Calculated properties

r²SCAN run on Ga₃AlSb₃As (Pm) finished: theoretical density = 5.128 g/cc, mean nearest-neighbour distance = 2.562 Å, a-axis lattice constant = 7.006 Å, unit cell dimension b = 4.249 Å, unit-cell parameter c = 7.358 Å, angle β between the conventional lattice vectors a and c = 90.01 °
HSE06+D3 run on Al₂Cd₂S₂Se₃ (P3̄m1) finished: theoretical density = 4.585 g/cc, mean nearest-neighbour distance = 2.409 Å, a-axis lattice constant = 3.889 Å, unit-cell parameter c = 16.03 Å, average of the 6 shortest interatomic distances from the Cd site = 2.729 Å